Calculated properties

Compound; Space group; Functional; E(VB) − E(VB−1) [eV]
Ga₁₀Si₂O₁₉; Cmc2₁, #36; r²SCAN; 0.00
C10H14N2O4; P-1; r²SCAN+rVV10; 0.05
Ca₂NaAsO; P4/mmm, #123; r²SCAN; 0.10
Ca₅GeBi₂; Pnma, #62; r²SCAN+rVV10; 0.10
KNaPdCl6; P312; r²SCAN+rVV10; 0.02
ordered In₁.₅Al₀.₅O₃; R3̄, #148; r²SCAN; 0.05
YSmK₂S₄; P2/m, #10; r²SCAN+rVV10; 0.00
C₁₅H₁₇N₃O₄; P1̄, #2; r²SCAN+rVV10; 0.06
C₁₂H₈ClN₃OS; P1̄, #2; r²SCAN+rVV10; 0.11
MoMg₃H₆; R3̄, #148; r²SCAN; 0.34
Ag₂RbAsS₄; I4̄2m, #121; r²SCAN+rVV10; 0.98
KBi(C2O4)2·5H2O; Fdd2; r²SCAN+rVV10; 0.23
Na₃K₂SiP₃; Pnma, #62; r²SCAN+rVV10; 0.00
SrHBr₃; Pna2₁, #33; r²SCAN+rVV10; 0.00
TiAgNaCl₆; P312, #149; r²SCAN+rVV10; 0.00
Ni₂Y₂O₇; Fd3̄m, #227; r²SCAN+U; 0.00
ScAgTe₂; P3̄m1, #164; r²SCAN+rVV10; 0.00
monoclinic NbErO₄; -; r²SCAN; 0.09
C₄₀H₃₄N₄; P1̄, #2; r²SCAN+rVV10; 0.48
ordered Cd₀.₅Zn₀.₅O; Pc, #7; r²SCAN; 0.14
CdCu₂GeSe₃S; Cm, #8; r²SCAN; 0.00
Y₂SiAt₂; R3̄m, #166; r²SCAN+rVV10; 0.00
BiBa₄AsO; Cmcm, #63; r²SCAN+rVV10; 0.00
CuK₅As₂; R3̄m, #166; r²SCAN+rVV10; 0.00
YTlS₂; R3̄m, #166; r²SCAN+rVV10; 1.06
Cs3Cr2O8H; C2/m; r²SCAN; 0.00
La₃O₂F₅; Pnma, #62; r²SCAN; 0.00
RbSb; P2₁2₁2₁, #19; r²SCAN+rVV10; 0.00
ZnCuCsS₂; Cmme, #67; r²SCAN+rVV10; 0.26
Ga₅AgBa₇Se₁₅; P31c, #159; r²SCAN+rVV10; 0.00
YTlSeS; P6₃mc, #186; r²SCAN+rVV10; 0.79
Dy₂C₃O₉; I2₁3, #199; r²SCAN; 0.00